| Compound | Space group | System | Functional | Remark | Result |
|---|---|---|---|---|---|
| double perovskite IrLuBa₂O₆ | - | neutral Lu-on-Ba antisite defect, 30-site supercell | HSE06 hybrid DFT | - | total spin magnetic moment of the cell 5 μB; maximum spin magnetic moment on a single atom 0.995 μB |
| TaInOBr₄ | P1 | neutral Br vacancy (site 1 of 2), pure-element reservoirs, 28-atom supercell | PET-OMAD-S (machine-learned potential) | doubtful: it includes the strain energy of another functional's geometry | energy of formation 2.04 eV |
| PdCu₂GeSe₄ | I4̄2m | Se-site P, 1 in every 16 substituted | DFT (PBEsol) | - | mean density of states in a window of roughly ±0.4 eV centred on E_F 0.538 states/eV per atom |
| RuMn₇N₈ | P4/mmm | two solute atoms far from each other | r2SCAN meta-GGA | not the ground state | d_min(Ru–Ru) 4.228 angstrom |
| Ga₃In₅P₄As₄ | Cm | - | MACE-MPA-0+D3(BJ) (machine-learned potential) | - | mean atomic volume 25.0 Å^3/atom |
| Y₆C₂N(010) surface | C2/m | film 3.5 angstroms in thickness | sX-LDA | - | workfunction 2.92 eV |
| Zr₅Ge₃N | P6₃/mcm | Zr-site Hf (8-fold site), 10% Hf-doped | HISS | - | mean density of states in a window of roughly ±0.4 eV centred on E_F 0.329 states/eV per atom |
| MgCaF₄ | - | (001) surface slab, with a thickness of about 8 Å, orientation given in the ordered crystal's own axes | HSE06 hybrid DFT | - | ionization potential (IP) 9.03 eV |